1. Si dangling bond (three O back bonds) near the interface of SiO2 with the polar faces of 4H-SiC, 4.6 Å into the amorphous SiO2 from interface 1, the Si face, (0001), of 4H-SiC against SiO2, total charge 0, reaction: Si• + H2S → Si-SH + H: HSE06 (remark: one path at one site in one model; an end point may not be fully relaxed; the path dips below its start; not checked against measurements) activation barrier in the forward direction 0.36 eV, EFS − EIS 0.28 eV
2. near-interface Ge dangling-bond defect backed by one Ge and two Si at SiO2 on relaxed Si0.5Ge0.5(001), 0.5 Å into the Si0.5Ge0.5 from interface 2, total charge 0, reaction: Ge-H → bare Ge + H on a nearby anion: RPBE (remark: one path at one site in one model; the same calculation in HSE06 missed its lab check) activation barrier in the forward direction 1.74 eV
3. normal Si-Si bond in the near-interface region of SiO2 on (001)-oriented Si (model 3), 1.6 Å into the Si from interface 1, total charge 0, reaction: Si-Si + HCl → Si-Cl + H-Si: RPBE (remark: one path at one site in one model; more than one step, with one saddle converged; not checked against measurements) activation barrier in the forward direction 1.39 eV, back-reaction barrier, Eb,rev 0.80 eV